{"compound": "Ba2V3O9", "space_group": "P21, #4", "system": "vacancy-mediated Ba self-diffusion, ion charge: 2, path: the easiest that leads in all three directions", "method": "r2SCAN+U on a learned potential's paths", "migration barrier E_m for 3D percolation [eV]": 2.84}
{"compound": "RbSb2(PO4)(SO4)2 (0 1 1) surface", "space_group": "P-1, #2", "system": "Rb termination above O", "method": "DFT-r2SCAN", "outward displacement of the outermost Rb atoms relative to the slab centre [Å]": -0.41}
{"compound": "Cs2SnI6", "space_group": "Fm-3m", "system": "(111) surface, ending in CsI3 over Sn", "method": "r2SCAN+rVV10", "surface energy per unit area [J/m²]": 0.14}
{"compound": "BaAu2O4", "space_group": "I41/a", "system": "F on O's site", "method": "r2SCAN with HSE06 band edges", "remark": "further charges may be stable", "zero-phonon line for hole capture in charge state 0 [eV]": 1.76, "lattice reorganization energy λ (h⁺ capture, initial q = 0) [eV]": 0.72, "⟨ħω⟩ (h⁺ capture, initial q = 0) [meV]": 37, "lower bound on the HR factor for hole capture at charge 0": 19.5, "crossing-point barrier for nonradiative multiphonon hole capture by the center in charge state 0 [eV]": 0.37, "vertical emission energy for radiative hole capture by the 0 state [eV]": 1.04}